Relaxed structures from a DFT study of the etch step *TiCl2 + HCl(g) → *TiCl2-Cl + H (on 1 O) (HCl splitting its H-Cl bond; once the site has reacted with 2 HCl) on bare anatase TiO2(001)

They can include metastable forms and reference structures, such as a clean host or a free molecule. Learned potentials proposed many of the starting structures, and made any amorphous part.

A slab (Cl3H3O72Ti36), relaxed in r2SCAN+rVV10 with the first 54 atoms held:
114
Lattice="11.3252 0 0 0 11.3252 0 0 0 25" pbc="T T F"
O 3.769 2.027 6
O 7.544 2.027 6
O 11.319 2.027 6
O 3.769 5.802 6
O 7.544 5.802 6
O 11.319 5.802 6
O 3.769 9.577 6
O 7.544 9.577 6
O 11.319 9.577 6
Ti 3.769 3.681 6.552
Ti 7.544 3.681 6.552
Ti 11.319 3.681 6.552
Ti 3.769 7.456 6.552
Ti 7.544 7.456 6.552
Ti 11.319 7.456 6.552
Ti 3.769 11.231 6.552
Ti 7.544 11.231 6.552
Ti 11.319 11.231 6.552
O 1.882 0.134 6.915
O 5.657 0.134 6.915
O 9.432 0.134 6.915
O 1.882 3.909 6.915
O 5.657 3.909 6.915
O 9.432 3.909 6.915
O 1.882 7.684 6.915
O 5.657 7.684 6.915
O 9.432 7.684 6.915
O 3.769 3.637 8.476
O 7.544 3.637 8.476
O 11.319 3.637 8.476
O 3.769 7.412 8.476
O 7.544 7.412 8.476
O 11.319 7.412 8.476
O 3.769 11.187 8.476
O 7.544 11.187 8.476
O 11.319 11.187 8.476
Ti 1.881 3.761 8.87
Ti 5.657 3.761 8.87
Ti 9.432 3.761 8.87
Ti 1.881 7.536 8.87
Ti 5.657 7.536 8.87
Ti 9.432 7.536 8.87
Ti 1.881 11.311 8.87
Ti 5.657 11.311 8.87
Ti 9.432 11.311 8.87
O 1.881 1.839 9.29
O 5.657 1.839 9.29
O 9.432 1.839 9.29
O 1.881 5.614 9.29
O 5.657 5.614 9.29
O 9.432 5.614 9.29
O 1.881 9.389 9.29
O 5.657 9.389 9.29
O 9.432 9.389 9.29
O 9.494 7.492 10.809
O 1.862 3.727 10.862
O 5.638 3.738 10.857
O 9.458 3.733 10.878
O 1.905 7.514 10.862
O 5.632 7.516 10.855
O 1.911 11.292 10.859
O 5.736 11.301 10.874
O 9.341 11.274 10.872
Ti 9.444 9.349 11.244
Ti 9.471 1.794 11.272
Ti 1.723 1.867 11.288
Ti 5.671 1.872 11.279
Ti 1.872 5.633 11.273
Ti 5.637 5.647 11.255
Ti 9.508 5.597 11.253
Ti 1.911 9.431 11.265
Ti 5.706 9.423 11.284
O 11.258 1.804 11.557
O 7.562 5.693 11.617
O 0.022 9.418 11.627
O 3.777 1.79 11.741
O 7.548 2.056 11.731
O 3.768 5.534 11.663
O 0.021 5.63 11.691
O 7.56 9.311 11.665
O 3.808 9.354 11.686
O 9.471 8.989 13.105
O 1.892 5.709 13.234
O 5.668 5.729 13.203
O 9.465 5.81 13.197
O 1.888 9.49 13.234
O 5.693 1.918 13.317
O 1.851 1.952 13.287
O 5.726 9.483 13.268
O 9.191 1.43 13.464
Ti 7.57 5.79 13.494
Ti 3.787 1.734 13.611
Ti 3.772 5.52 13.589
Ti 7.602 9.111 13.645
Ti 0.018 9.219 13.564
Ti 3.808 9.304 13.597
Ti 7.463 2.336 13.66
Ti 0.022 5.887 13.71
H 1.112 1.714 13.862
O 3.778 0.062 14.132
O 3.803 3.855 14.117
O 7.635 4.028 14.08
O 3.791 7.634 14.112
O 7.504 7.436 14.314
O 0.113 7.585 14.324
O 10.911 10.686 14.555
O 8.124 10.425 14.761
Ti 9.469 0.358 14.936
O 11.272 4.786 15.08
H 11.069 3.881 15.381
Cl 7.477 1.647 15.923
Cl 10.877 1.893 16.13
Cl 9.542 10.521 17.525
H 10.371 0.143 17.813

A slab (Cl3H3O72Ti36), relaxed in r2SCAN+rVV10 with the first 54 atoms held:
114
Lattice="11.3252 0 0 0 11.3252 0 0 0 25" pbc="T T F"
O 3.769 2.027 6
O 7.544 2.027 6
O 11.319 2.027 6
O 3.769 5.802 6
O 7.544 5.802 6
O 11.319 5.802 6
O 3.769 9.577 6
O 7.544 9.577 6
O 11.319 9.577 6
Ti 3.769 3.681 6.552
Ti 7.544 3.681 6.552
Ti 11.319 3.681 6.552
Ti 3.769 7.456 6.552
Ti 7.544 7.456 6.552
Ti 11.319 7.456 6.552
Ti 3.769 11.231 6.552
Ti 7.544 11.231 6.552
Ti 11.319 11.231 6.552
O 1.882 0.134 6.915
O 5.657 0.134 6.915
O 9.432 0.134 6.915
O 1.882 3.909 6.915
O 5.657 3.909 6.915
O 9.432 3.909 6.915
O 1.882 7.684 6.915
O 5.657 7.684 6.915
O 9.432 7.684 6.915
O 3.769 3.637 8.476
O 7.544 3.637 8.476
O 11.319 3.637 8.476
O 3.769 7.412 8.476
O 7.544 7.412 8.476
O 11.319 7.412 8.476
O 3.769 11.187 8.476
O 7.544 11.187 8.476
O 11.319 11.187 8.476
Ti 1.881 3.761 8.87
Ti 5.657 3.761 8.87
Ti 9.432 3.761 8.87
Ti 1.881 7.536 8.87
Ti 5.657 7.536 8.87
Ti 9.432 7.536 8.87
Ti 1.881 11.311 8.87
Ti 5.657 11.311 8.87
Ti 9.432 11.311 8.87
O 1.881 1.839 9.29
O 5.657 1.839 9.29
O 9.432 1.839 9.29
O 1.881 5.614 9.29
O 5.657 5.614 9.29
O 9.432 5.614 9.29
O 1.881 9.389 9.29
O 5.657 9.389 9.29
O 9.432 9.389 9.29
O 9.489 7.491 10.809
O 1.857 3.727 10.862
O 5.637 3.738 10.857
O 9.456 3.733 10.878
O 1.903 7.514 10.861
O 5.632 7.515 10.855
O 1.905 11.292 10.859
O 5.734 11.302 10.874
O 9.34 11.273 10.87
Ti 9.444 9.349 11.244
Ti 9.466 1.794 11.269
Ti 1.717 1.865 11.288
Ti 5.667 1.872 11.279
Ti 1.87 5.632 11.273
Ti 5.637 5.648 11.255
Ti 9.505 5.597 11.254
Ti 1.912 9.429 11.265
Ti 5.709 9.424 11.285
O 11.253 1.803 11.563
O 7.56 5.69 11.621
O 0.021 9.416 11.628
O 3.771 1.79 11.738
O 7.549 2.054 11.732
O 3.767 5.534 11.663
O 0.018 5.631 11.693
O 7.559 9.314 11.665
O 3.807 9.353 11.686
O 9.47 8.99 13.105
O 1.89 5.712 13.235
O 5.668 5.727 13.207
O 9.462 5.81 13.197
O 1.887 9.488 13.235
O 1.847 1.947 13.287
O 5.687 1.922 13.309
O 5.727 9.481 13.269
O 9.178 1.413 13.475
Ti 7.568 5.784 13.499
Ti 3.784 1.733 13.608
Ti 3.771 5.52 13.589
Ti 7.605 9.108 13.65
Ti 0.017 9.218 13.565
Ti 3.808 9.303 13.597
Ti 7.459 2.33 13.664
Ti 0.02 5.883 13.71
H 1.107 1.688 13.853
O 3.779 0.061 14.128
O 3.8 3.854 14.115
O 7.64 4.023 14.086
O 3.791 7.634 14.113
O 7.508 7.432 14.324
O 0.105 7.582 14.328
O 10.911 10.687 14.553
O 8.129 10.389 14.796
Ti 9.475 0.36 14.956
O 11.266 4.77 15.07
H 11.043 3.868 15.367
Cl 7.417 1.614 15.908
Cl 10.787 1.885 16.173
H 8.656 9.563 17.123
Cl 9.501 10.452 17.508

A slab (Cl3H3O72Ti36), relaxed in r2SCAN+rVV10 with the first 54 atoms held:
114
Lattice="11.3252 0 0 0 11.3252 0 0 0 25" pbc="T T F"
O 3.769 2.027 6
O 7.544 2.027 6
O 11.319 2.027 6
O 3.769 5.802 6
O 7.544 5.802 6
O 11.319 5.802 6
O 3.769 9.577 6
O 7.544 9.577 6
O 11.319 9.577 6
Ti 3.769 3.681 6.552
Ti 7.544 3.681 6.552
Ti 11.319 3.681 6.552
Ti 3.769 7.456 6.552
Ti 7.544 7.456 6.552
Ti 11.319 7.456 6.552
Ti 3.769 11.231 6.552
Ti 7.544 11.231 6.552
Ti 11.319 11.231 6.552
O 1.882 0.134 6.915
O 5.657 0.134 6.915
O 9.432 0.134 6.915
O 1.882 3.909 6.915
O 5.657 3.909 6.915
O 9.432 3.909 6.915
O 1.882 7.684 6.915
O 5.657 7.684 6.915
O 9.432 7.684 6.915
O 3.769 3.637 8.476
O 7.544 3.637 8.476
O 11.319 3.637 8.476
O 3.769 7.412 8.476
O 7.544 7.412 8.476
O 11.319 7.412 8.476
O 3.769 11.187 8.476
O 7.544 11.187 8.476
O 11.319 11.187 8.476
Ti 1.881 3.761 8.87
Ti 5.657 3.761 8.87
Ti 9.432 3.761 8.87
Ti 1.881 7.536 8.87
Ti 5.657 7.536 8.87
Ti 9.432 7.536 8.87
Ti 1.881 11.311 8.87
Ti 5.657 11.311 8.87
Ti 9.432 11.311 8.87
O 1.881 1.839 9.29
O 5.657 1.839 9.29
O 9.432 1.839 9.29
O 1.881 5.614 9.29
O 5.657 5.614 9.29
O 9.432 5.614 9.29
O 1.881 9.389 9.29
O 5.657 9.389 9.29
O 9.432 9.389 9.29
O 9.495 7.491 10.808
O 1.866 3.727 10.861
O 5.637 3.738 10.858
O 9.456 3.733 10.879
O 1.901 7.513 10.862
O 5.631 7.515 10.854
O 1.913 11.293 10.859
O 5.735 11.302 10.874
O 9.342 11.274 10.871
Ti 9.444 9.349 11.242
Ti 9.476 1.795 11.273
Ti 1.726 1.868 11.29
Ti 5.672 1.871 11.279
Ti 1.871 5.633 11.273
Ti 5.637 5.647 11.256
Ti 9.507 5.597 11.254
Ti 1.908 9.432 11.265
Ti 5.703 9.422 11.283
O 11.263 1.807 11.552
O 7.562 5.698 11.619
O 0.02 9.423 11.624
O 3.781 1.788 11.746
O 7.547 2.058 11.732
O 3.767 5.536 11.664
O 0.02 5.627 11.693
O 7.559 9.317 11.662
O 3.804 9.353 11.684
O 9.471 8.977 13.101
O 1.89 5.707 13.236
O 5.667 5.731 13.204
O 9.464 5.804 13.199
O 1.884 9.485 13.234
O 5.698 1.911 13.329
O 1.856 1.958 13.286
O 5.721 9.476 13.264
O 9.209 1.429 13.44
Ti 7.569 5.793 13.497
Ti 3.789 1.732 13.614
Ti 3.772 5.52 13.59
Ti 7.6 9.117 13.638
Ti 0.013 9.204 13.564
Ti 3.804 9.302 13.595
Ti 7.467 2.33 13.655
Ti 0.021 5.879 13.713
H 1.113 1.781 13.882
O 3.778 0.057 14.13
O 3.806 3.856 14.119
O 7.627 4.022 14.073
O 3.786 7.632 14.115
O 7.508 7.438 14.315
O 0.11 7.577 14.34
O 10.899 10.621 14.611
O 8.117 10.461 14.712
Ti 9.488 0.376 14.92
O 11.269 4.782 15.083
H 11.073 3.868 15.371
Cl 7.543 1.653 15.941
Cl 10.926 1.882 16.051
H 10.413 9.585 17.133
Cl 9.504 10.4 17.528

A slab (Cl3H3O72Ti36), relaxed in r2SCAN+rVV10 with the first 54 atoms held:
114
Lattice="11.3252 0 0 0 11.3252 0 0 0 25" pbc="T T F"
O 3.769 2.027 6
O 7.544 2.027 6
O 11.319 2.027 6
O 3.769 5.802 6
O 7.544 5.802 6
O 11.319 5.802 6
O 3.769 9.577 6
O 7.544 9.577 6
O 11.319 9.577 6
Ti 3.769 3.681 6.552
Ti 7.544 3.681 6.552
Ti 11.319 3.681 6.552
Ti 3.769 7.456 6.552
Ti 7.544 7.456 6.552
Ti 11.319 7.456 6.552
Ti 3.769 11.231 6.552
Ti 7.544 11.231 6.552
Ti 11.319 11.231 6.552
O 1.882 0.134 6.915
O 5.657 0.134 6.915
O 9.432 0.134 6.915
O 1.882 3.909 6.915
O 5.657 3.909 6.915
O 9.432 3.909 6.915
O 1.882 7.684 6.915
O 5.657 7.684 6.915
O 9.432 7.684 6.915
O 3.769 3.637 8.476
O 7.544 3.637 8.476
O 11.319 3.637 8.476
O 3.769 7.412 8.476
O 7.544 7.412 8.476
O 11.319 7.412 8.476
O 3.769 11.187 8.476
O 7.544 11.187 8.476
O 11.319 11.187 8.476
Ti 1.881 3.761 8.87
Ti 5.657 3.761 8.87
Ti 9.432 3.761 8.87
Ti 1.881 7.536 8.87
Ti 5.657 7.536 8.87
Ti 9.432 7.536 8.87
Ti 1.881 11.311 8.87
Ti 5.657 11.311 8.87
Ti 9.432 11.311 8.87
O 1.881 1.839 9.29
O 5.657 1.839 9.29
O 9.432 1.839 9.29
O 1.881 5.614 9.29
O 5.657 5.614 9.29
O 9.432 5.614 9.29
O 1.881 9.389 9.29
O 5.657 9.389 9.29
O 9.432 9.389 9.29
O 9.489 7.492 10.809
O 1.86 3.727 10.862
O 5.635 3.739 10.857
O 9.455 3.733 10.878
O 1.905 7.513 10.861
O 5.633 7.516 10.855
O 1.907 11.292 10.859
O 5.733 11.302 10.874
O 9.342 11.273 10.87
Ti 9.442 9.349 11.243
Ti 9.468 1.794 11.271
Ti 1.72 1.868 11.289
Ti 5.668 1.872 11.279
Ti 1.871 5.634 11.273
Ti 5.636 5.648 11.255
Ti 9.505 5.597 11.253
Ti 1.911 9.431 11.265
Ti 5.707 9.424 11.285
O 11.255 1.806 11.56
O 7.56 5.692 11.619
O 0.023 9.413 11.626
O 3.771 1.789 11.742
O 7.545 2.055 11.73
O 3.767 5.535 11.663
O 0.019 5.629 11.691
O 7.56 9.317 11.665
O 3.809 9.353 11.686
O 9.471 8.987 13.104
O 1.891 5.712 13.234
O 5.668 5.729 13.205
O 9.462 5.812 13.196
O 1.888 9.486 13.234
O 5.688 1.921 13.314
O 1.847 1.95 13.288
O 5.728 9.482 13.269
O 9.181 1.415 13.463
Ti 7.569 5.788 13.497
Ti 3.782 1.734 13.612
Ti 3.771 5.521 13.589
Ti 7.606 9.111 13.649
Ti 0.019 9.213 13.562
Ti 3.81 9.304 13.597
Ti 7.459 2.332 13.66
Ti 0.02 5.882 13.709
H 1.106 1.719 13.865
O 3.778 0.061 14.131
O 3.801 3.857 14.117
O 7.638 4.026 14.081
O 3.793 7.634 14.114
O 7.507 7.435 14.323
O 0.108 7.58 14.328
O 10.912 10.681 14.549
O 8.132 10.396 14.792
Ti 9.485 0.364 14.944
O 11.266 4.771 15.07
H 11.055 3.865 15.363
Cl 7.454 1.63 15.914
Cl 10.852 1.881 16.122
H 8.575 9.671 17.119
Cl 9.498 10.479 17.503

A slab (Cl2H2O72Ti36), relaxed in r2SCAN+rVV10 with the first 54 atoms held:
112
Lattice="11.3252 0 0 0 11.3252 0 0 0 25" pbc="T T F"
O 3.769 2.027 6
O 7.544 2.027 6
O 11.319 2.027 6
O 3.769 5.802 6
O 7.544 5.802 6
O 11.319 5.802 6
O 3.769 9.577 6
O 7.544 9.577 6
O 11.319 9.577 6
Ti 3.769 3.681 6.552
Ti 7.544 3.681 6.552
Ti 11.319 3.681 6.552
Ti 3.769 7.456 6.552
Ti 7.544 7.456 6.552
Ti 11.319 7.456 6.552
Ti 3.769 11.231 6.552
Ti 7.544 11.231 6.552
Ti 11.319 11.231 6.552
O 1.882 0.134 6.915
O 5.657 0.134 6.915
O 9.432 0.134 6.915
O 1.882 3.909 6.915
O 5.657 3.909 6.915
O 9.432 3.909 6.915
O 1.882 7.684 6.915
O 5.657 7.684 6.915
O 9.432 7.684 6.915
O 3.769 3.637 8.476
O 7.544 3.637 8.476
O 11.319 3.637 8.476
O 3.769 7.412 8.476
O 7.544 7.412 8.476
O 11.319 7.412 8.476
O 3.769 11.187 8.476
O 7.544 11.187 8.476
O 11.319 11.187 8.476
Ti 1.881 3.761 8.87
Ti 5.657 3.761 8.87
Ti 9.432 3.761 8.87
Ti 1.881 7.536 8.87
Ti 5.657 7.536 8.87
Ti 9.432 7.536 8.87
Ti 1.881 11.311 8.87
Ti 5.657 11.311 8.87
Ti 9.432 11.311 8.87
O 1.881 1.839 9.29
O 5.657 1.839 9.29
O 9.432 1.839 9.29
O 1.881 5.614 9.29
O 5.657 5.614 9.29
O 9.432 5.614 9.29
O 1.881 9.389 9.29
O 5.657 9.389 9.29
O 9.432 9.389 9.29
O 9.486 7.492 10.811
O 1.854 3.728 10.865
O 5.633 3.742 10.853
O 9.461 3.734 10.879
O 1.908 7.514 10.861
O 5.642 7.516 10.857
O 1.911 11.288 10.859
O 5.732 11.299 10.875
O 9.342 11.272 10.872
Ti 9.443 9.352 11.246
Ti 9.47 1.797 11.27
Ti 1.725 1.869 11.28
Ti 5.664 1.874 11.275
Ti 1.87 5.637 11.274
Ti 5.636 5.647 11.255
Ti 9.504 5.599 11.254
Ti 1.919 9.431 11.268
Ti 5.719 9.425 11.29
O 11.256 1.794 11.55
O 7.561 5.682 11.62
O 0.028 9.41 11.631
O 3.759 1.797 11.726
O 7.543 2.05 11.721
O 3.765 5.537 11.662
O 0.018 5.637 11.696
O 3.819 9.349 11.692
O 7.565 9.317 11.684
O 9.476 9.001 13.111
O 1.888 5.708 13.237
O 5.666 5.717 13.205
O 9.463 5.801 13.2
O 1.896 9.482 13.236
O 1.831 1.912 13.296
O 5.671 1.946 13.28
O 5.74 9.491 13.285
O 9.186 1.453 13.462
Ti 7.567 5.778 13.498
Ti 3.773 1.734 13.602
Ti 3.769 5.515 13.588
Ti 0.026 9.219 13.563
Ti 3.822 9.298 13.6
Ti 7.443 2.342 13.653
Ti 0.018 5.871 13.713
Ti 7.617 9.108 13.68
H 1.137 1.458 13.79
O 3.781 0.064 14.121
O 3.784 3.847 14.105
O 7.637 4.029 14.101
O 3.799 7.626 14.108
O 7.507 7.429 14.313
O 0.105 7.571 14.319
O 10.946 10.727 14.511
Ti 9.468 0.356 14.909
O 8.189 10.354 14.864
O 11.262 4.731 15.067
H 10.996 3.856 15.377
Cl 7.299 1.553 15.834
Cl 10.525 1.614 16.493
